DD-RSH-CAM with spin-orbit coupling gives orthorhombic GeCl2 (space group No. 43) a calculated smallest vertical gap relative to the band gap E_g, both from DD-RSH-CAM of 0.48 eV.
HSEsol gives LiGaGeS4 (space group I-4) a calculated direct gap E_g^dir of 4.07 eV, a theoretical density of 3.09 g/cm3 and an energy above the convex hull of competing phases of 5 meV/atom.
r2SCAN+rVV10 gives monoclinic Mg3As2Cl12 (space group No. 8) a formation enthalpy of -1.57 eV/atom.
r2SCAN+U gives rhombohedral ScFeY2O6 (space group No. 146) a largest atomic magnetic moment of 3.99 μ_B, a spontaneous magnetization of 0.00 T and an energy by which FM order is favored over the best competing order of -1.9 meV per magnetic atom.
Experiment gives VFeO4 (P-1) a density of 3.68 g/cm³. r2SCAN+U gives orthorhombic VFeO4 (space group No. 20) a theoretical density of 2.25 g/cm3 and an energy above the convex hull of competing phases of 56 meV/atom.
r2SCAN gives tetragonal BeYSi (space group No. 109) an atomic volume of 17.5 Å3/atom.
r2SCAN predicts that orthorhombic CrCuBaS3 (space group No. 63) has a formation enthalpy of -1.31 eV/atom.
PBE gives Ti2NiAl3 (space group P63/mmc) a formation enthalpy of -0.48 eV/atom.
r2SCAN+U gives orthorhombic MoVCrO6 (space group No. 65) a formation enthalpy of -2.25 eV/atom.
r2SCAN+U+rVV10 predicts that tetragonal MoVO5 (space group No. 85) has a formation enthalpy of -2.15 eV/atom.
PBE predicts that tetragonal PbPd7 (space group No. 123) has a total magnetic moment per atom of 0.00 μ_B/atom.
r2SCAN gives orthorhombic Mo2P3 (space group No. 36) an occupied Mo d-band center of -3.37 eV.